Computed values

GGA-PBEsol predicts that RbTlPdF3Br (Pm, monoclinic) has a min. optical phonon freq. at Γ (imag. as negative) of 25.69 cm^-1, a mean clamped-ion dielectric constant of 3.411 and an orientationally averaged refractive index in the long-wavelength limit of 1.847.
GGA-PBEsol gives AgGa2AsS2 (I-4m2, tetragonal) (at 1 GPa) a volume of 21 Å^3/atom.
PET-OMat-S (machine-learned potential) gives Na2LiAlI4 (I4/mmm) a min. optical phonon freq. at Γ (imag. as negative) of -93.18 cm^-1.
HSE06+BSE predicts that PbBrI (R-3m, rhombohedral) has a n_BSE(589 nm) of 2.641.
PBEsol+DMFT predicts that TiZnGe (P-6m2) has a largest lasting magnetic moment of any d shell in the paramagnetic regime of 0.264 Bohr magnetons, a maximum instantaneous local moment of a d shell of 1.733 Bohr magnetons and a quasiparticle mass enhancement of 1.254.
HSE06 predicts that CsRb3C4N4 (Fmm2, orthorhombic) has a ΔHf of -0.3 eV atom⁻¹.
r2SCAN+D3(BJ) gives PtSn2Se6 (R-3, rhombohedral) a c13 of 16.01 GPa, a c33 of 25.44 GPa, a c44 of 10.10 GPa and a Poisson's ratio (Hill) of 0.239.
r2SCAN+D4 gives BeCu2Br2Cl2 (Fmm2, orthorhombic) (remark: doubtful: it includes the strain energy of another functional's geometry) an energy of mixing ΔE_mix (reference states: BeCu2Cl4 and BeCu2Br4, both in space group I-42m) of 2.252 meV atom⁻¹.
GFN1-xTB (tight binding) predicts that Pb4SnTe5 (I4/mmm) has a c44 of 15.05 GPa, a Poisson's ratio (Hill) of 0.279, a longitudinal wave speed cL in a polycrystal of 4.265 km/s, a transverse acoustic velocity vT in polycrystalline form of 2.360 km/s and a θD from the mean sound velocity of 254.3 K.
HSE06 predicts that In2Ga3N4Sb (R3m, rhombohedral) has a ΔHf of 0.0 eV atom⁻¹.
HSE06+BSE gives ilmenite-type MgGeO3 (R-3) (+1% uniaxial strain along [0001], other dimensions held) a n_BSE(589 nm) of 1.912. In experiments on unstrained MgGeO3 (phase not stated), the refractive index is 1.741 (at 589 nm, least principal value).
GGA-PBEsol gives Ga2Al4N3As3 (P3m1) a ΔHf of -0.4 eV atom⁻¹.